When NaH4WNS4 (I-4) is calculated with r²SCAN+rVV10, the volume is 18.3 Å³/atom.

When Ir2Al3 (P-3m1) is calculated with r²SCAN, the volume is 15.5 Å³/atom.

When ordered Cs₁.₅Rb₀.₅PdTe₂ (C2) (at a pressure of 4 GPa) is calculated with LDA, the volume is 31.1 Å³/atom.

When LuSc₂InGaN₅ (Imm2) is calculated with r²SCAN, the volume is 11.7 Å³/atom.

When ordered TlI₀.₅Cl₀.₅ (Amm2) (+0.5% equibiaxial strain in (001)) is calculated with LDA, the volume is 31.8 Å³/atom.

When ordered Sr₀.₇₅Ca₀.₂₅Cl₂ (I4/mmm) is calculated with LDA, the volume is 25.6 Å³/atom.

We ran r²SCANh on ordered Ca₂SnSe₀.₅S₃.₅ (Pm) and found that its volume is 23.2 Å³/atom.

When ordered La₂GaSi₁.₅Ge₁.₅ (C2) is calculated with HISS, the volume is 22.6 Å³/atom.

When AuInSn (Ima2) is calculated with r²SCAN+rVV10, the volume is 22.4 Å³/atom.

We ran GGA-PBEsol on TiAuB (P3̄m1) and found that its volume is 12.7 Å³/atom.

We ran HSE06 on Mo₄RhPt₃ (Amm2) and found that its volume is 14.7 Å³/atom.

When Sr₈N₄Se (F4̄3m) is calculated with PET-OMat-S (machine-learned potential), the volume is 29.2 Å³/atom.